Heusler InCu2Lu
functional: r2SCAN with spin–orbit coupling
remark: not checked against measurements
areal ballistic conductance for transport normal to the (001) plane: 0.525 ×10¹⁵ S/m²
areal ballistic conductance for transport normal to the (110) plane: 0.534 ×10¹⁵ S/m²
areal ballistic conductance for transport normal to the (111) plane: 0.570 ×10¹⁵ S/m²
direction-averaged specific Sharvin conductance: 0.544 ×10¹⁵ S/m²

additional F atom in a-Ta36Si14N50, in one cell, at the highest saddle of the easiest endless path, with nearby atoms Si 1.88, Ta 2.07, Si 2.16 Å away, without zero-point energy
functional: RPBE on rescaled r2SCAN geometries
remark: not checked against measurements; for H in metallic glasses such barriers are mostly above the measured ones; a learned potential made the glass
permeation activation energy (per atom, referenced to gas-phase F2): -1.06 eV
diffusion energy barrier: 2.43 eV

bare TiN(100), reaction RuO4 → RuO3* + O* at a full inhibitor layer of 1,3-dimethylimidazol-2-ylidene (bound by IMe → C5H7N2* + ½ H2; 3.4 per nm²), 1.78 nm² cell
functional: rev-vdW-DF2//r2SCAN+rVV10
remark: not checked against measurements; its electronic state is in doubt; other bonds change too
ΔE_rxn (separated reactants → adsorbed products): -5.07 eV

F adatoms on the mixed Ru–Si-terminated (110) surface of CsCl-type RuSi, 0.97 nm² cell
functional: r2SCAN+rVV10//rev-vdW-DF2
remark: not checked against measurements; the surface itself rearranges; may be too high, as it was run without spin
mean formation energy per adsorbate at 12.3 per nm², against F2(g): -3.49 eV

pseudomorphic In0.5Al0.5As on In0.5Ga0.5As(001), As atom (bonded to 2 Al at 2.48 Å and 2 In at 2.62 Å; 8.1 Å into the In0.5Al0.5As from the interface) in a stack
functional: HSE06 ΔSCF
remark: atoms' shifts narrowly missed their lab check; one small model of the interface; the alloy is an ordered stand-in; includes this model's interface dipole
As 3d binding energy shift relative to the average inside the In0.5Ga0.5As layer: -0.04 eV

pristine Ru(0001), reaction MoO2Cl2 → MoO2Cl2* (between the inhibitors) at a full inhibitor layer of ethanol (bound by EtOH → C2H5O* + ½ H2; 5.7 per nm²), less one molecule per cell,, 1.57 nm² cell
functional: rev-vdW-DF2//r2SCAN+rVV10
remark: not checked against measurements; the inhibitors move aside, over an unknown barrier
ΔE_rxn (separated reactants → adsorbed products): -1.93 eV

wurtzite AlN (P63mc), Zr on Al's site, charge +1
functional: r2SCAN + T-matrix
remark: not checked against measurements; the defect's scattering is probably a little low; a weak resonance can come from the cell's size
phonon frequency at the scattering resonance: 4.1 THz

Ge•(Si₂Ge) dangling bond near the relaxed Si0.5Ge0.5(001)/SiO2 boundary, 0.5 Å into the Si0.5Ge0.5 from interface 2, total charge 0, reaction: Ge• + H2 → Ge-H + H
functional: r2SCAN+rVV10
remark: one path at one site in one model; the released atom ends up bonded, not free; more than one step, with one saddle converged; the same calculation in HSE06 missed its lab check
forward energy barrier: 1.47 eV

wurtzite GaN with La on 16.7% of the cation sites, (0001) film at -1% biaxial strain, one quasi-random Ga40La8N48 cell, lowest unconstrained path found for polarization reversal in 48 formula units
functional: r2SCAN meta-GGA
remark: not checked against measurements
barrier height for polarization switching: 71.7 meV per formula unit

SiCl2 on clean W(110), coverage 0.88 per nm², intact
functional: r2SCAN+rVV10
remark: this method missed its lab check; at best metastable, as a reacted form is lower in r2SCAN+rVV10
E_ads (negative for stable adsorption): -3.57 eV

bare Cu(111) surface, Br atom (in BBr2; bonded to B, and to Cu of the surface) of reacted BBr3 (split into BBr2 (on Cu) and Br (on Cu)), coverage 1.14 per nm²
functional: r2SCAN+rVV10
remark: other products may be lower
bromine–boron bond length: 2.02 angstrom
interatomic distance of the Br-Cu bond (adsorbate to substrate): 2.84 angstrom
height z (z = 0 at the top heavy atom of the adsorbate-free surface): 2.6 angstrom

dissociation of adsorbed O3 into adsorbed O2 and O on O-precovered Ir(111) (9.7 O atoms per nm²), 1.03 nm² cell
functional: harmonic transition-state theory on RPBE//rev-vdW-DF2
remark: the layer rearranges into a higher form than its reference, and a lower one may exist; it may split as it lands; the search may have missed a lower arrangement of the layer; the barrier may be too low, as DFT didn't follow the whole path
200 °C forward rate constant, log10(k/s⁻¹): 12.8
300 °C forward rate constant, log10(k/s⁻¹): 12.8
400 °C forward rate constant, log10(k/s⁻¹): 12.8

GaP (F-43m), 30° Shockley partial, Burgers vector 1/6⟨112⟩, line along ⟨110⟩, glide plane (111), core structure: glide set, with its core atoms paired along the line, dipole array with cores 19 Å apart
functional: dielectric-dependent r2SCAN hybrid on r2SCAN geometries
remark: not checked against measurements
total energy per unit length of dislocation line, E_core + Eel + ESF, Ga/P core average: 0.464 eV/Å

reaction Rh(cyclo[CCH2CH2CHCHCH2CH2CH])(Cp)* → Rh(Cp)* + cyclo[CCH2CH2CHCHCH2CH2CH]* on Rh(211)
functional: optB88-vdW//rev-vdW-DF2
remark: this method puts whole depositions too far uphill
ΔE_rxn (species adsorbed separately): -0.15 eV

hydroxylated α-Al2O3(0001) (15.3 bridging OH/nm²), C atom (in C4H10Ga; bonded to 3 H and C; one of 2 alike) of the adsorbed product of the step O-H* + GaEt3 → O-GaEt2* + C2H6, coverage 0.73 per nm²
functional: HSE06 ΔSCF on r2SCAN+rVV10 geometries
remark: not checked against measurements; the product may have lower forms
C 1s CLS (zero at C attached to 3 H and C in gas-phase Et3Ga): -1.59 eV

zero-bias junction of FE Hf0.5Zr0.5O2(001) (Pca2_1) with N-terminated MoN(0001) on both sides, 8 cation planes thick, ordered alloy, NiAs-type MoN strained to fit the film, abrupt single-domain model, polarization counted from cubic fluorite, planes counted from the interface that the polarization points away from
functional: r2SCAN+rVV10
remark: not checked against measurements; the electrode is strained by up to 8.1%; an electrode reconstructed
cation–anion polar displacement along the film normal in cation plane 2: 0.26 angstrom
cation–anion polar displacement along the film normal in cation plane 3: 0.30 angstrom
cation–anion polar displacement along the film normal in cation plane 4: 0.31 angstrom
cation–anion polar displacement along the film normal in cation plane 5: 0.32 angstrom
cation–anion polar displacement along the film normal in cation plane 6: 0.33 angstrom
cation–anion polar displacement along the film normal in cation plane 7: 0.33 angstrom

Al(CH3)BrCl* dissociation into AlBrCl* and CH3* on the Al/Sc-terminated Al3Sc(111) surface
functional: r2SCAN+rVV10//rev-vdW-DF2
remark: this method puts whole depositions too far uphill
ΔE_rxn (species adsorbed separately): 0.28 eV

Ce:Hf0.5Zr0.5O2 in the antipolar Pbca phase, 6.25 cation% Ce, clamped to the polar phase's (111) plane at -1% biaxial strain, in its own lowest orientation, one quasi-random Hf15Zr15Ce2O64 cell
functional: r2SCAN+rVV10
CN_eff(Ce): 6.8
d_mean(Ce), bond length: 2.255 angstrom
CN_eff(Hf): 6.9
d_mean(Hf), bond length: 2.132 angstrom
CN_eff(Zr): 6.8
d_mean(Zr), bond length: 2.145 angstrom

gaseous IrO(OH)⁻, doublet, anion of: hydroxooxoiridium
functional: ωB97X-D3(BJ)
mode 1 harmonic frequency (6 modes sorted low to high): 56 cm⁻¹
mode 2 harmonic frequency (6 modes sorted low to high): 268 cm⁻¹
mode 3 harmonic frequency (6 modes sorted low to high): 618 cm⁻¹
mode 4 harmonic frequency (6 modes sorted low to high): 690 cm⁻¹
mode 5 harmonic frequency (6 modes sorted low to high): 980 cm⁻¹
mode 6 harmonic frequency (6 modes sorted low to high): 3823 cm⁻¹

β-Si3N4(0001) surface terminated with 6.0 NH2 and 6.0 NH per nm², band of the antisymmetric Si-N stretch of NH bonded to two Si (mixed with the bend of NH bonded to two Si; one mode per cell) at the reacting site after the step N-H* + Hf(NMe2)4 → N-Hf(NMe2)3* + HNMe2, 1.5 nm² cell
functional: DFT (PBEsol)
remark: such values missed their lab check in r2SCAN+rVV10; the product may have lower forms
harm. freq.: 901 cm⁻¹

amorphous InGaZnO4 with 6.9 OH per nm², reaction MoO2Cl2 → MoO2Cl* + Cl* at a full inhibitor layer of butanethiol (bound by BuSH + OH* → C4H9S* + H2O; 5.2 per nm²), less one molecule per cell,, 1.16 nm² cell
functional: rev-vdW-DF2//r2SCAN+rVV10
remark: not checked against measurements; one patch of a glass that a learned potential made; the slab has a lower form
ΔE_rxn (separated reactants → adsorbed products): -0.79 eV

gaseous OsOF4⁻, doublet, anion of: tetrafluorooxoosmium
functional: ωB97M-V//ωB97X-D3(BJ)
electronic energy difference E(quartet) − E(doublet): 0.23 eV

tetragonal Al3Zr (zirconium trialuminide) (I4/mmm), Zr_Al–V_Al defect complex, D023 structure
functional: RPBE
remark: the same calculation in r2SCAN missed its lab check on diffusion in compounds; may not be converged with the cell's size
migration barrier along c: 2.16 eV
Q∥c (formation plus migration), stoichiometric crystal at 300 °C: 4.86 eV

gas-phase reaction Ti(iPr)(OMe)3 → TiH(OMe)3 + propene
functional: PBE0-D3(BJ)
imaginary frequency of the transition state (absolute value): 384 cm⁻¹
C-H distance of the breaking bond at the TS: 1.717 angstrom
Ti-C distance of the breaking bond at the TS: 2.429 angstrom
RTS(Ti-H) for bond formation: 1.732 angstrom